DFT results

When orthorhombic BrH₂I in #31 is calculated with HSE, the theoretical smallest direct band-gap energy E_g,dir is 4.83 eV and the theoretical SOC-corrected band gap is 4.65 eV.
When monoclinic As₂O₅ (arsenic pentoxide) in #15 is calculated with HSE, the theoretical smallest direct band-gap energy E_g,dir is 4.01 eV and the theoretical SOC-corrected band gap is 3.99 eV.
When Ca3MnN3 in P63/m is calculated with HSE, the theoretical smallest direct band-gap energy E_g,dir is 1.41 eV, the ρ is 3.24 g/cm3 and the energy relative to competing phases is 19 meV atom⁻¹.
When monoclinic AlBiMg₂Mo₆O₂₄ in #7 is calculated with HSE, the theoretical smallest direct band-gap energy E_g,dir is 3.06 eV.
When Cd2RuCl6 in C2/m is calculated with r²SCAN, the theoretical smallest direct band-gap energy E_g,dir is 2.16 eV.
We ran HSE on delta-calcium tellurite and found that its theoretical smallest direct band-gap energy E_g,dir is 4.80 eV.
We ran HSE on trigonal Ag₄S₆SnTi in #143 and found that its theoretical smallest direct band-gap energy E_g,dir is 0.98 eV and its theoretical SOC-corrected band gap is 0.84 eV.
We ran HSE on orthorhombic Br₅GaSn₂ in #63 and found that its theoretical smallest direct band-gap energy E_g,dir is 2.28 eV.
We ran HSE on K2Sn2O3 in Pnma and found that its theoretical smallest direct band-gap energy E_g,dir is 3.42 eV and its theoretical SOC-corrected band gap is 3.42 eV.
When Ta3Fe4AlSb2 in Imm2 is calculated with HSE, the theoretical smallest direct band-gap energy E_g,dir is 1.15 eV and the theoretical SOC-corrected band gap is 1.10 eV.
When rhombohedral TlSbF₆ (thallium hexafluoroantimonate) in #148 is calculated with HSE, the theoretical smallest direct band-gap energy E_g,dir is 5.89 eV.
When monoclinic O₄TeZr in #14 is calculated with HSE, the theoretical smallest direct band-gap energy E_g,dir is 4.09 eV.
We ran HSE on orthorhombic Li₂C₂ (lithium carbide) in #71 and found that its theoretical smallest direct band-gap energy E_g,dir is 4.68 eV.
We ran r²SCAN on tetragonal CrLi₂N₄Th in #121 (spin polarisation off) and found that its theoretical smallest direct band-gap energy E_g,dir is 0.98 eV.
We ran HSE on rhombohedral LuO₂Rb in #166 and found that its theoretical smallest direct band-gap energy E_g,dir is 5.16 eV and its theoretical SOC-corrected band gap is 4.97 eV.
We ran HSE on cotunnite strontium fluoride and found that its theoretical smallest direct band-gap energy E_g,dir is 9.42 eV.